Simulation summary

| compound | case | functional | remark | E$_{seg}$ (best site, relative to the matching site in bulk NiSi, negative if bound) [eV] |
|---|---|---|---|---|
| P on the Ni site at the (110) twin boundary in MnP-type NiSi | areal solute density 1.47 atoms/nm² | DFT (PBEsol) | not checked against measurements | -0.57 |